DFT results

We ran GGA-PBE on Al3GaSb2As2 in Cmm2 (+3.6% biaxial strain in the (001) plane) (remark: doubtful: the gap is so narrow that the bands may be inverted) and found that its hole mass (harmonic mean over directions) is 0.093 m_e. When Co3C in Pnma (-3.6% uniaxial strain along [100], other dimensions held) is calculated with GGA-PBEsol, the mean distance to the nearest neighbour is 1.898 Å, the shortest distance from C to its first shell of neighbours is 1.875 Å and the longest distance from C to its first shell of neighbours is 1.944 Å. We ran LDA on Al₇As₄Sb₃ in R3m, No. 160 and found that its hole mass (harmonic mean over directions) is 0.273 m_e. When an isolated sheet of HfZrSe₄ is calculated with rSCAN, the ionization potential is 5.84 eV.